Simulation summary

CdCo(AsO4)(OH) in Pnma by r²SCAN+U -> hole effective mass along [010] 1.2 mₑ, hole effective mass along the a axis 49 mₑ
Ba2GaIrO6 in Fm-3m by DFT-r2SCAN -> magnitude of the Ir spin magnetic moment with spin-orbit coupling 0.65 μ_B, net spin moment with SOC 1.64 μB per formula unit